## Ca2GeO4 (Ama2)
HSE06 results
calculated energy band gap: 5.28 eV

## Ba₃P₂ (barium phosphide) (P-3m1)
HSE06 results
remark: doubtful
calculated energy band gap: 0.69 eV

## Lu4 N2 S1 Se1 Te1 (Cm)
HSE06 results
calculated energy band gap: 1.89 eV

## Mg2Cd5STe6 (R3m), +2.4% biaxial strain in the (0001) plane, other dimensions held
HSE06 results
calculated energy band gap: 1.25 eV

## BaCa2I2Br4 (C2)
HSE06 results
calculated energy band gap: 5.38 eV

## wurtzite magnesium selenide (P6₃mc), +2.4% biaxial strain parallel to (10-10), zero out-of-plane strain
r²SCAN results
calculated energy band gap: 3.13 eV
measured: unstrained MgSe (zinc blende, F-43m): band gap 4.05 eV (300 K)

## Ag1 O3 Se1 (P-1)
rVV10 results
remark: doubtful: the gap is so narrow that the bands may be crossed or inverted
calculated energy band gap: 0.09 eV

## Cd4 Se2 Te3 Zn1 (R3m)
optB88-vdW results
remark: doubtful: the gap is so narrow that the bands may be crossed or inverted
calculated energy band gap: 0.13 eV

## Hf1 Te6 Ti2 (P-31m), under biaxial strain of -1% in the (0001) plane
HSE06+D3(BJ) results
calculated energy band gap: 0.00 eV

## Hf2 In1 W1 (P4/mmm)
PBEsol results
calculated energy band gap: 0.00 eV

## As1 Au1 Sr2 (Fm-3m)
r2SCAN+D3(BJ) results
calculated energy band gap: 0.73 eV

## Cd1 Se1 Te3 Zn3 (Amm2)
LDA results
calculated energy band gap: 0.85 eV

## LuPd2Sn (Fm-3m), +0.75% shear strain between [001] and [110]
r²SCAN results
calculated energy band gap: 0.00 eV
measured: unstrained LuPd2Sn (BiF3 type, Fm-3m): band gap 0 eV (a metal, no gap)

## WPtGe (P4/nmm)
LAK results
calculated energy band gap: 0.00 eV

## Mg2 Pt3 Zr1 (P4/mmm), fixed Mg₂TaPt₃ cell
r²SCAN results
calculated energy band gap: 0.00 eV

## Ni3 Si1 Zn3 (R-3m)
vdW-DF-C09 results
calculated energy band gap: 0.00 eV